Computed values

dissociation of adsorbed P2 into 2 adsorbed P atoms on Ru(10-15)
functional: RPBE//rev-vdW-DF2
remark: the saddle has no imaginary mode on a rigid slab; the top lies below the separated reactants or products
activation energy (E_a) relative to the adsorbed reactant state: -0.01 eV

the reaction CH3O* → CH3* + O* on Rh(111)
functional: RPBE//rev-vdW-DF2
activation energy (E_a) relative to the adsorbed reactant state: 1.39 eV

the reaction CH2CCH* → CH2CC* + H* on Mo(111)
functional: optB88-vdW//rev-vdW-DF2
remark: the same calculation in rev-vdW-DF2 missed its lab check
activation energy (E_a) relative to the adsorbed reactant state: 0.55 eV

decomposition of adsorbed Ti(NH)Br4 to adsorbed TiBr4 and adsorbed NH on N/Ti-terminated TiN(100)
functional: optB88-vdW//rev-vdW-DF2
remark: the same calculation in rev-vdW-DF2 missed its lab check
activation energy (E_a) relative to the adsorbed reactant state: 2.13 eV

reaction Ir(EtCp)(cod)* → Ir(cyclo[CCH2CH2CHCHCH2CH2CH])(EtCp)* + H* on Ir(111), cod: 1,5-cyclooctadiene
functional: rev-vdW-DF2
remark: this method missed its lab check
activation energy (E_a) relative to the adsorbed reactant state: 0.51 eV
transition-state energy referenced to the vapour-phase reactant: -0.83 eV

*SiCl3F → *SiCl2F + *Cl on the Ni/Si-terminated NiSi(111) facet
functional: rev-vdW-DF2
remark: this method missed its lab check
activation energy (E_a) relative to the adsorbed reactant state: 0.56 eV
transition-state energy referenced to the vapour-phase reactant: 0.17 eV